[DFT-r2SCAN] tetragonal molybdenum disilicide (MoSi₂) (space group I4/mmm), cadmium substituting for silicon (Cd_Si): Bader charge on Cd = 0.03 e, local magnetic moment on Cd = 0 μB, defect relaxation volume = 8.4 Å3, minimum Cd-Si distance = 2.62 Å, minimum Cd-Mo distance = 2.69 Å
[DFT-r2SCAN] cubic IrAl (space group Pm-3m), vacancy-assisted cadmium migration, on Al's site, paired with a vacancy of Al: QTAIM (Bader) net atomic charge of Cd at the saddle point = 0.52 e, magnetic moment of Cd at the transition state = 0 μB, saddle-point relaxation volume = 7.1 Å3, nearest cadmium-iridium distance at the transition state = 2.45 Å